Computed values

According to HSE, Al₃P₂Sb in No. 119 (+2% (001) biaxial strain, out-of-plane dimension fixed) has a computed minimum direct band gap of 1.876 eV.